| compound | symmetry | system | method | remark | result |
|---|---|---|---|---|---|
| θ-CuGa2 | - | - | r2SCAN | - | electronic density of states near the Fermi level (within about 0.4 eV) 0.244 states/eV per atom |
| Pt3In | #194 | point defect V_Pt^{0}, 24 atoms per supercell | r²SCAN+SOC | - | electronic density of states near the Fermi level (within about 0.4 eV) 0.684 states/eV per atom |
| CoCu | #156 | - | HISS | doubtful: the run may have ended in a false, metastable or unconverged electronic or spin state | electronic density of states near the Fermi level (within about 0.4 eV) 0.212 states/eV per atom; spin polarisation near the Fermi level -4.98 %; maximum atom-resolved spin moment 2.219 μB |
| Hf3RhCo2 | P4/mmm | neutral Co vacancy, 24-atom cell | r²SCAN+rVV10 | - | electronic density of states near the Fermi level (within about 0.4 eV) 0.588 states/eV per atom; spin polarisation near the Fermi level 40.98 %; net μ_spin per cell 7.232 μB; maximum atom-resolved spin moment 1.519 μB |